Simulation summary

Q: What does PBEsol on r²SCAN geometries give for Nb diffusion by exchange with a vacancy in TiB$_{2}$ in P6/mmm, No. 191 (Ti-site species + V_Ti pair, chemical-potential range cut off by elemental precipitation or spontaneous vacancies, stability against other compounds not imposed) (remark: the same calculation in r2SCAN missed its lab check; may not be converged with the cell's size; diffusion in real samples may be far faster)?
A: The activation energy of diffusion with equilibrium vacancies (Ti-rich) is 12.82 eV and the activation energy of diffusion with equilibrium vacancies (B-rich) is 9.43 eV.

Task: estimate the HSE06 result for Nb on Hf's site next to interstitial N in monoclinic HfO2 in P21/c (charge +1, spin 1/2, about C1 symmetry, nucleus: O with 1 N at 1.33 Å, 1 Nb at 2.03 Å and 2 Hf at 2.52 to 2.75 Å, part of the defect, 1.33 Å from the atom with the most spin) (remark: this charge is never the stable one).
Answer: isotropic ¹⁷O hyperfine coupling a -32.3 MHz, axial ¹⁷O hyperfine coupling b (A∥ = a + 2b) -61.8 MHz, quadrupole coupling eQVzz/h of ¹⁷O -8.29 MHz, field-gradient asymmetry η 0.39, net spin on the atom (in its Voronoi cell) 0.338 electrons and net s spin on the atom (in its PAW sphere) 0.006 electrons